Simulation summary

According to HSE06+D3(BJ), Bi$_2$STe$_2$ (P2/m) (remark: doubtful: it includes the strain energy of another functional's geometry) has an enthalpy of formation of -0.27 eV/atom.
According to LAK, TiAlPt$_{10}$P$_2$ (I4/mmm) (remark: doubtful: it includes the strain energy of another functional's geometry) has an enthalpy of formation of -0.66 eV/atom.
At the DFT (PBEsol) level, Nb$_3$GaN (Cmcm) shows an enthalpy of formation of -0.81 eV/atom.
At the TM level, Mo2ZnC (R-3m) shows an enthalpy of formation of 0.00 eV/atom.